Simulation summary

one F atom replacing one O atom in a-InGaZnO₄ cooled at a rate of 3 K ps⁻¹, per-site values, averaged by DFT-r2SCAN (remark: a learned potential made the glass; not checked against measurements; some of the neutral vacancies are shallow in r2SCAN, and may ionise in a larger cell) => Fermi level, counted upwards from the conduction band minimum, at which the ion takes two electrons and parts into a neutral O vacancy and a distant ion (charge +1) 0.81 eV